{"formula": "CdHgS2", "sg": "Cmmm", "xc": "LDA", "remark": "doubtful: it includes the strain energy of another functional's geometry", "energy of mixing from HgS and CdS in the P42/mnm structure [meV/atom]": 5.556}